First-principles data

| compound | case | theory | remark | molecular adsorption energy (negative if bound) [eV] |
|---|---|---|---|---|
| amorphous SiO2 with 4.1 OH per nm² | MoCl5 adsorbed on a full inhibitor layer of pinacolborane (bound by HBpin + H* → BC6H12O2* + H2; 2.8 per nm²), less one molecule per cell,, 1.45 nm² cell | r2SCAN+rVV10 | not checked against measurements; one patch of a glass that a learned potential made; the slab has a lower form | -0.75 |